Simulation summary

When the (110) surface of BaVS3 (space group Cmc21) (5.7 Å film) is calculated with hybrid DFT (HSE06), the net magnetic moment μ is 0.20 Bohr magnetons per atom.

We ran DFT (PBEsol) on a (001) slab of Pd₂Co (space group Immm) (8.1 Å film) and found that its net magnetic moment μ is 0.95 Bohr magnetons per atom.

When FePt2 (space group I4/mmm) is calculated with hybrid DFT (HSE06), the net magnetic moment μ is 1.35 Bohr magnetons per atom.

When a (110) slab of Al₄Pd₃Mn (space group P4/mmm) (8.4 Å film) is calculated with DFT (r2SCAN), the net magnetic moment μ is 0.43 Bohr magnetons per atom.

We ran HSEsol on a (101) surface slab of Al₄Cr (about 12 Å thick ({215} on the underlying tetragonal axes)) and found that its net magnetic moment μ is 0.54 Bohr magnetons per atom.

When a (010) slab of IrRb₄O₄ (space group C2/m) (12.9 Å film) is calculated with DFT (PBEsol) (remark: doubtful: two programs disagree under PBEsol), the net magnetic moment μ is 0.31 Bohr magnetons per atom.

We ran DFT (PBEsol) on a (101̄0) surface slab of FeMn₃Hf₂ (about 12 Å thick (on the ordered crystal's own axes), with Ti for the outermost Mn) and found that its net magnetic moment μ is 0.37 Bohr magnetons per atom.

When a (100) surface slab of Au₃Mn (about 8 Å thick) is calculated with HSE12s, the net magnetic moment μ is 1.20 Bohr magnetons per atom.

We ran HSEsol on a (112̄0) slab of SnFeLa₂O₆ (space group R3̄) (5.8 Å film) (remark: not the ground state) and found that its net magnetic moment μ is 0.40 Bohr magnetons per atom.

When a (112̄0) slab of Cu₄NiPtCo₂ (space group P3m1) (3.8 Å film) is calculated with DFT (PBEsol), the net magnetic moment μ is 0.56 Bohr magnetons per atom.

When Ga₆PtCuPd₈Ce₄ (space group I4̄2m) is calculated with DFT (PBEsol), the net magnetic moment μ is 0.11 Bohr magnetons per atom.

We ran DFT (r2SCAN) on CoFe₃Ta₂ (space group P6₃/mmc) and found that its net magnetic moment μ is 1.36 Bohr magnetons per atom.

When a (112̄0) slab of Ga₂Tb (space group P6/mmm) (4.2 Å film) is calculated with DFT (PBEsol), the net magnetic moment μ is 1.99 Bohr magnetons per atom.

When Cu₂Co₅ (space group R3̄m) is calculated with BEEF-vdW, the net magnetic moment μ is 1.15 Bohr magnetons per atom.

When a (100) slab of Co₃Si (space group Pmmn) (7.9 Å film) is calculated with WC, the net magnetic moment μ is 0.93 Bohr magnetons per atom.

We ran DFT (PBEsol) on FePtO₂ (space group R3̄m) and found that its net magnetic moment μ is 0.23 Bohr magnetons per atom.

When a (100) slab of ZrMn₂Ge₂ (space group I4/mmm) (3.8 Å film) is calculated with DFT (r2SCAN), the net magnetic moment μ is 1.59 Bohr magnetons per atom.

We ran vdW-DF-cx on a (010) surface slab of FeSr₂BaO₅ (about 12 Å thick (on the ordered crystal's own axes)) and found that its net magnetic moment μ is 0.43 Bohr magnetons per atom.

We ran hybrid DFT (HSE06) on a (100) slab of VTiO₄ (space group Pmma) (3.8 Å film) and found that its net magnetic moment μ is 0.17 Bohr magnetons per atom.

When HgZnPd₁₂Fe₂ (space group I4/mmm) is calculated with DFT (PBEsol), the net magnetic moment μ is 0.52 Bohr magnetons per atom.

We ran HSEsol on the (100) surface of MnAu2Ag (space group I-4m2) (6.0 Å film) and found that its net magnetic moment μ is 1.19 Bohr magnetons per atom.

When a (001) slab of Ni₂Co (space group I4₁/amd) (20.7 Å film) is calculated with DFT (PBEsol), the net magnetic moment μ is 1.02 Bohr magnetons per atom.

We ran DFT (PBEsol) on NbFeGe₂ (space group P4/nmm) and found that its net magnetic moment μ is 0.66 Bohr magnetons per atom.

We ran hybrid DFT (HSE06) on the (11-20) surface of HCoO2 (space group R-3m) (11.4 Å film) and found that its net magnetic moment μ is 0.25 Bohr magnetons per atom.